rev-vdW-DF2 gives AlHCl2 on the Al/Cu-terminated η2-CuAl(001) surface, with a the longest and b the shortest cell axis a d_min(Al–Cu), adsorbate Al to surface Cu of 2.37 Å, a minimum Al-Al bond length between adsorbate and surface of 3.09 Å, a d_min(Cl–Al), adsorbate Cl to surface Al of 2.38 Å, an intra-adsorbate Al–Cl bond length of 2.33 Å and an intra-adsorbate Al–H bond length of 1.58 Å.